First-principles data

DFT (PBEsol) predicts that Rb2ZnNiCl6 (P-3m1, No. 164) (remark: doubtful) has a mean electron mass of 2.52 m_e.

r2SCAN meta-GGA gives SnGe2S4O2 (P1, No. 1) a mean electron mass of 0.42 m_e.

DFT (PBEsol) gives Lu4ScGaAl2O12 (R3) a mean electron mass of 0.43 m_e.

DFT (PBE) predicts that Y2Al3In3N8 (R-3m) has a mean electron mass of 0.44 m_e.

DFT (PBE) gives Sn3GeHf2N8 (Pm) a mean electron mass of 0.22 m_e.

DFT (PBE) gives LiBaGaP2 (I-4m2) a mean electron mass of 0.30 m_e.

DFT (PBEsol) predicts that Na2Cd3SeS3 (R3m) has a mean electron mass of 0.15 m_e.

GFN1-xTB (tight binding) predicts that B4P3N (P-43m, No. 215) has a mean electron mass of 0.92 m_e.

r2SCAN meta-GGA predicts that SiGe5N8 (R-3m, No. 166) has a mean electron mass of 0.39 m_e.

DFT (PBEsol) predicts that Sb4SeS3I4 (Pm, No. 6) has a mean electron mass of 0.40 m_e.

r2SCAN meta-GGA gives Mg2BiSb3O12 (Cmm2, No. 35) a mean electron mass of 0.30 m_e.

rev-vdW-DF2 gives Hg2SO4 (P2/c, No. 13) a mean electron mass of 0.37 m_e.

DFT (PBE) predicts that Li4Zn4As3P (P-43m, No. 215) has a mean electron mass of 0.06 m_e.

vdW-DF-cx predicts that Hf2TiSnS8 (Cm) (remark: doubtful: the gap is so narrow that the bands may be inverted) has a mean electron mass of 0.50 m_e.

r2SCAN+rVV10 predicts that In4Se3S (Pm, No. 6) has a mean electron mass of 0.13 m_e.

DFT (PBEsol) gives Ga4AlAs4Sb (Cm, No. 8) a mean electron mass of 0.04 m_e.